Simulation summary

crystal	system	functional	remark	result
SiH2Cl2* → SiH2Cl* + Cl* on Si-terminated C54-TiSi2(111) with preadsorbed N(CH3)2 at 3.7 nm⁻²	simulation cell of 1.36 nm² in the surface plane	harmonic transition-state theory on rev-vdW-DF2	this method missed its lab check on clean surfaces' barriers; the layer rearranges into a higher form than its reference, and a lower one may exist	log10 of the backward rate constant in site⁻¹ s⁻¹ at 300 °C and unit coverages 3.5; log10 γ (reaction probability per gas-phase collision with the surface, no blocking by the layer, 300 °C) -10.0
loss of one I atom from adsorbed MoOI2 to the Mo(110) surface, leaving MoOI* and I*, at an oxygen precoverage of 10.7 atoms per nm²	simulation cell of 1.12 nm² in the surface plane	harmonic transition-state theory on RPBE//rev-vdW-DF2	the layer rearranges into a higher form than its reference, and a lower one may exist; the layer has a lower arrangement that the search missed; the barrier may be too high, as the path starts above the reactants' lowest state; no saddle, and the path may rise further	log10 of the backward rate constant in site⁻¹ s⁻¹ at 300 °C and unit coverages -9.6
reaction Al(CH3)(Cp)* → Al(Cp)* + CH3* on Al-terminated θ-CuAl2(001)	-	harmonic transition-state theory on optB88-vdW//rev-vdW-DF2	the same calculation in rev-vdW-DF2 missed its lab check on barriers; the barrier may be far too high, as the path may not begin at the reactant's lowest pose; the path may not begin at the reactant's pose	log10 of the backward rate constant in site⁻¹ s⁻¹ at 300 °C and unit coverages 7.9
the reaction MoF6* → MoF5* + F* on Si-terminated tetragonal MoSi2(112) precovered with 9.7 F per nm²	1.24 nm² cell	harmonic transition-state theory on optB88-vdW//rev-vdW-DF2	the same calculation in rev-vdW-DF2 missed its lab check on clean surfaces' barriers; the surface itself rearranges; the layer rearranges into a higher form than its reference, and a lower one may exist; an adsorbed state may be short-lived; it may split as it lands; the barrier may be too high, as the path starts above the reactants' lowest state; may include a further rebuilding of the surface	log10 of the backward rate constant in site⁻¹ s⁻¹ at 300 °C and unit coverages 12.5